Computed values

| Crystal | Symmetry | Theory | Calculated VBM–CBM gap [eV] |
|---|---|---|---|
| YMg14Zr | Pm | r2SCAN meta-GGA | 0.00 |
| Li4Ca3Sn2N6 | C2/m | HSE06 hybrid DFT | 2.46 |
| YSbOSe2 | P4/nmm | HSE06 hybrid DFT | 0.00 |
| Ac3Re2O10 | C2/m | HSE06 hybrid DFT | 1.25 |
| CaMn2I6 | P-31m | HSE06 hybrid DFT | 3.78 |
| Rb3La3NpO8 | R-3m | HSE06 hybrid DFT | 3.13 |
| Ta2Ru3Pt3 | Pmmm | r2SCAN meta-GGA | 0.00 |
| Li2VO2(PO4) | Pna21 | r2SCAN meta-GGA | 3.55 |
| BaIr2Sb2 | P21/m | r2SCAN meta-GGA | 0.00 |
| Ba6Pd3O | Cmc21 | HSE06 hybrid DFT | 0.00 |
| Zn2(TeO3)Br2 | Pccn | HSE06 hybrid DFT | 4.55 |
| Y2Ni3PtAs4 | P-4m2 | HSE06 hybrid DFT | 0.00 |